First-principles data

We ran r²SCAN on ZnTe (F-43m) with In replacing 1.56% of the Zn atoms (2.8×10²⁰ cm⁻³) (periodic array of neutral dopants, at the undoped r2SCAN+rVV10 lattice, no spin-orbit coupling) (remark: not checked against measurements; its carriers are neither clearly free nor bound) and found that its mean energy of the minority-spin In s level in the conduction band (above the valence band edge) is 2.12 eV, its bottom of the minority-spin In s level in the conduction band (above the valence band edge) is 2.02 eV, its top of the minority-spin In s level in the conduction band (above the valence band edge) is 2.18 eV, its filling of the minority-spin In s level in the conduction band is 0.0 % and its share on In of the minority-spin In s level in the conduction band is 36 %.